Calculated properties

formula, symmetry, functional, mass density [g/cc], formation energy ΔEcp relative to the most competing phases [meV atom⁻¹], energy of cohesion [eV atom⁻¹]
SrAl4Te7, No. 31, r2SCAN+rVV10, 4.43, 58, 3.62